Computed values

PBEsol+DMFT gives MnBi2O6 (P-31m) a largest screened d-shell local moment in the paramagnetic phase of 3.106 μB and a largest instantaneous d-electron local moment of 3.332 μB.

mBJ predicts that RbAlSe2O8 (P-3m1) (at 4 GPa) has an electron effective mass of 0.60 m0.